Computed values

Q: What does r2SCAN+rVV10 give for a free-standing θ-Al2O3(010) slab (C2/m) with 12 cation layers (11.8 x 2.9 x 5.6 Å reference cell for hkl, uncovered surfaces) (remark: the same calculation in HSE06 missed its lab check; the k-mesh can miss a band edge)?
A: The ionisation energy (from the bulk band edge, face with the higher vacuum level) is 7.66 eV and the ionisation energy (from the bulk band edge, face with the lower vacuum level) is 7.52 eV.

Task: estimate the PBEsol result for randomly placed Ta vacancies in Ta2N (P-3m1) (3.0 per 100 lattice sites, or 5% of the Ta sites).
Answer: shortest distance from N to the nearest N 2.94 Å, shortest distance from N to the nearest Ta 2.03 Å and shortest distance from Ta to the nearest Ta 2.86 Å

Q: What does rev-vdW-DF2 give for the Ru(CH3C(O)CHC(CH2)O) adsorbate on the Ru(10-15) slab?
A: The shortest bond from adsorbate Ru to surface Ru is 2.49 Å, the shortest bond from adsorbate C to surface Ru is 2.20 Å, the shortest bond from adsorbate O to surface Ru is 1.98 Å, the longest C-C bond length within the adsorbate is 1.51 Å, the Ru-O bond length within the adsorbate is 2.00 Å and the longest C-O bond length within the adsorbate is 1.35 Å.

Task: estimate the HSE06 on r2SCAN geometries result for a Zn atom (bonded to 4 O; 3.19 Å from the defect) at an O vacancy holding two H (charge +2; as one H on metal and a hydroxyl; the missing O was bonded to 1 In, 1 Ga and 2 Zn; nearest metals In at 2.0 Å, Zn at 2.2 Å, Zn at 2.4 Å, Ga at 2.6 Å and Zn at 3.5 Å) in amorphous phase of In-Ga-Zn-O with 1:1:2 cation stoichiometry (remark: such values missed their lab check; a learned potential made the glass; includes a lasting rearrangement of the glass).
Answer: quadrupole coupling C_Q of ⁶⁷Zn -15.5 MHz